crystal & space group & functional & electronic density of states at the Fermi level N(E$_F$) [per eV per atom] \\
\hline
Rb4NaNi3F12 & Im-3m & r²SCAN+U & 0.23 \\